Heusler AlNi2Hf (Fm-3m) / PBEsol / V/N 13.7 Å³/atom
CdSnSeO6 (P312) / PBEsol / V/N 12.2 Å³/atom
CuAgB2S2Se2 (C2), +1.6% biaxial strain in the (010) plane / r²SCAN / V/N 16.7 Å³/atom
Si5GeSn4 (R3m), pressure: 4 GPa / LAK / V/N 25.6 Å³/atom